Calculated properties

[r²SCAN] parkerite-type Pd3Bi2Se2, uniaxial strain ∥ [001]: +1.5%, transverse dimensions constant: mean NN distance = 2.581 Å, minimum first-shell distance around Bi = 2.809 Å, longest Bi bond length in the first coordination shell = 3.064 Å
[GGA-PBEsol] Ba3Y4O9 in R3, rhombohedral, +2.4% biaxial strain in (0001), no Poisson relaxation: mean NN distance = 2.330 Å, minimum first-shell distance around Y = 2.221 Å, longest Y bond length in the first coordination shell = 2.473 Å